First-principles data

With r2SCAN+rVV10, we obtain for H2S adsorbed on hydroxylated anatase TiO2(001), with 4.7 terminal OH per nm² (coverage 0.78 per nm², intact) (remark: the real surface's reconstruction is left out) a minimum H-bond length, surface O-H···S (H···acceptor distance) of 2.21 Å and a largest change in sulfur-hydrogen bond length on adsorption of 0.007 Å.
With HSE06+rVV10 on r2SCAN+rVV10 geometries, we obtain for one Hf atom on a freestanding ML h-BN membrane with a single B-site vacancy (V_B) (adatom at its adsorption site, supercell with 71 sheet atoms) a HOMO level, with the atom-side vacuum level as zero of -3.77 eV and a LUMO energy referenced to vacuum at the atom-bearing face of -1.74 eV.
With HSE06, we obtain for Zn on Zr's site in HfZrO4 (Cmmm) (remark: the host's gap may be too narrow) a (3+/2+) charge transition level above the VBM of 0.79 eV, a (3+/2+) charge transition level below the CBM of 4.53 eV, a (2+/2−) charge transition level above the VBM of 0.96 eV and a (2+/2−) charge transition level below the CBM of 4.36 eV.
With PBEsol, we obtain for a 5-atom Au cluster on bare Ge(100), with buckled dimers (p(2×2)) (unreacted with the surface) (remark: the same calculation in r2SCAN+rVV10 missed its lab check; may include a change of the surface itself; rests on an intact structure that is metastable against reacting with the surface) an energy of the heaped or upright form less the flat-lying form of 0.69 eV.
With HSE06 on r2SCAN geometries, we obtain for an O atom (bonded to 2 In and 1 Ga; to 2 In, 1 Ga and 1 Zn without the defect; 2.99 Å from the defect) at an O vacancy (charge +2; the missing O was bonded to 3 In; nearest metals In at 2.5 Å, In at 2.5 Å, In at 2.5 Å, In at 3.3 Å and Zn at 3.4 Å) in amorphous multicomponent oxide with In, Ga and Zn cations in a mole ratio of 2:1:2 (remark: such values missed their lab check; a learned potential made the glass; includes a lasting rearrangement of the glass) a ¹⁷O C_Q of 4.61 MHz.
With rev-vdW-DF2 on r2SCAN+rVV10 geometries, we obtain for the reaction Si-N + H2 → Si-H + H-N of one molecule with one Si-N bond in amorphous SiOCN with 11% H (modelled as Si40O40N18C10H14) (at one 1.73 Å bond picked as typical, with the attacked Si bonded to 2 O, 1 N and 1 C, and the leaving N to 3 Si at angles of 116° and 118° to the bond) (remark: barely checked against measurements; the glass is a bond-switching model; probably about 0.2 eV too low, to judge by coupled cluster on molecules; the attacked bond doesn't fully break) a TS energy (relative to the isolated molecule and bare glass) of 2.61 eV and an E_act with respect to the molecule's most favorable state next to the bond of 2.78 eV.
With r2SCAN, we obtain for a Zn atom (bonded to 4 O; 2.88 Å from the defect) at an O vacancy holding two H (charge +2; as one H on metal and a hydroxyl; the missing O was bonded to 2 In, 1 Ga and 1 Zn; nearest metals In at 2.0 Å, In at 2.2 Å, Ga at 2.2 Å, Zn at 2.9 Å and Ga at 3.4 Å) in amorphous multicomponent oxide with In, Ga and Zn cations in a mole ratio of 3:1:2 (remark: such values missed their lab check; a learned potential made the glass) a C_Q (e²qQ/h) of ⁶⁷Zn of -29.7 MHz and an asymmetry parameter η of the electric field gradient tensor of 0.86.
With r2SCAN, we obtain for an O atom (bonded to 2 In and 2 Zn; 2.83 Å from the defect) at interstitial H (charge -1; as a hydroxyl; nearest metals Zn at 2.4 Å, Zn at 2.5 Å, In at 2.6 Å, In at 2.6 Å and In at 3.1 Å) in amorphous multicomponent oxide with In, Ga and Zn cations in a mole ratio of 5:1:6 (remark: not checked against measurements; a learned potential made the glass; it may ionize in a larger cell; metals trap two of the electrons, and in HSE06 such forms are almost never as stable as charge +1; includes a lasting rearrangement of the glass; without the cell's charged background, about 0.2 eV higher per unit of positive charge; with the core hole its sign may differ) an initial-state O 1s core-level binding energy shift relative to the O average in the defect-free film of -0.30 eV and a ΔE_B(O 1s, initial state) with respect to the same site in the defect-free cell of -0.14 eV.